- gaseous P2, name: diphosphorus: ωB97X-D3(BJ) separation between the phosphorus atoms 1.864 Å